Calculations on the O_{C}-Vac_{C} associate in diamond (C) (charge -2, spin 1, about Cs symmetry, nucleus: C with 3 C at 1.49 to 1.50 Å, 2.69 Å from the atom with the most spin, mean of 2 alike) with DD-PBE0 on HSE06 geometries yield a ¹³C Fermi contact term a of 132 MHz, a ¹³C anisotropic hyperfine parameter b (A∥ = a + 2b) of 26.5 MHz and a ∫(ρ↑ − ρ↓) dV over the atom's Voronoi cell of 0.498 electrons.